Simulation summary

At the LDA level, hexagonal Ag1 As2 Ba2 Li1 (P-6m2) shows a ΔE_f of -0.91 eV atom⁻¹.

At the TASK level, tetragonal Cl1 F1 K1 (I4/mmm) shows a theoretical E_gap of 3.90 eV.

At the HISS level, tetragonal Ga6 In1 P7 (I-4m2) (using the InGa₆As₇ cell parameters) shows a theoretical E_gap of 1.93 eV.

At the mBEEF level, rhombohedral ordered PbGe₀.₆Si₀.₄ (R3m) shows a DOS within ~0.2 eV of E_F of 0.380 states/eV per atom.